orthorhombic InN$_4$Sc$_2$Y (Cmmm, orthorhombic) | GGA-PBE (remark: doubtful) | mean clamped-ion dielectric constant 10.05
YGa2N3 (Cmcm) | GGA-PBE (remark: doubtful) | mean clamped-ion dielectric constant 10.39 | polarization-averaged long-wavelength refractive index 3.223
trigonal C$_5$Si$_3$Ti$_2$ (P3m1, trigonal), at a pressure of 5 GPa | GGA-PBEsol (remark: doubtful) | mean clamped-ion dielectric constant 11.78 | polarization-averaged long-wavelength refractive index 3.432
chalcopyrite MgN$_2$Si | GGA-PBEsol | mean clamped-ion dielectric constant 4.541
cubic ordered Zr$_{0.75}$Ti$_{0.25}$S$_2$ (P-43m, cubic) | GGA-PBEsol (remark: doubtful) | mean clamped-ion dielectric constant 17.80
wurtzite AlSb (P63mc), -0.75% biaxial strain in the (10-10) plane | GGA-PBEsol (remark: doubtful) | mean clamped-ion dielectric constant 11.64; vs measured: unstrained AlSb (cubic, F-43m): electronic permittivity = 10.2
rhombohedral ordered Zn$_{0.5}$Cd$_{0.5}$CO$_3$ (R-3, rhombohedral) | LDA | mean clamped-ion dielectric constant 3.510 | polarization-averaged long-wavelength refractive index 1.873 | refractive index difference n$_e$ − n$_o$ -0.256
tetragonal SeZn (P4/nmm, tetragonal), ε$_{biax}$ = +3% in the (001) plane | PBE+D3(BJ) (remark: doubtful) | mean clamped-ion dielectric constant 8.111; vs measured: unstrained SeZn (F-43m): electronic permittivity = 6.1 (300 K)